r2SCAN+rVV10 gives BaZnBi2 [P4/nmm] an interband ε2 (3 eV) of 16 and an interband ε2 (5 eV) of 8.1.

DFT-r2SCAN gives nickel monoaluminide [P213] an interband ε2 (3 eV) of 14 and an interband ε2 (5 eV) of 10.

r2SCAN+rVV10 gives Y2TeSe [R3m] an interband ε2 (0.5 eV) of 50, an interband ε2 (0.75 eV) of 50, an interband ε2 (1 eV) of 32, an interband ε2 (1.25 eV) of 21, an interband ε2 (1.5 eV) of 19 and an interband ε2 (2 eV) of 7.7.

DFT-r2SCAN predicts that AgGaAl4 [P21/m] has an interband ε2 (3 eV) of 11 and an interband ε2 (5 eV) of 2.0.

DFT-r2SCAN predicts that Ba2Pt3AgZn4 [P-4m2] has an interband ε2 (3 eV) of 9.2 and an interband ε2 (5 eV) of 3.8.

r2SCAN+rVV10 predicts that SrGaAs [Pnma] has an interband ε2 (3 eV) of 16 and an interband ε2 (5 eV) of 8.3.

DFT-r2SCAN gives Hf4Au2CN [P-3m1] an interband ε2 (0.5 eV) of 63, an interband ε2 (0.75 eV) of 39, an interband ε2 (1 eV) of 38, an interband ε2 (1.25 eV) of 24, an interband ε2 (1.5 eV) of 20 and an interband ε2 (2 eV) of 14.

DFT-r2SCAN gives Mg8Zn2Ga [C2/m] an interband ε2 (3 eV) of 6.7 and an interband ε2 (5 eV) of 1.2.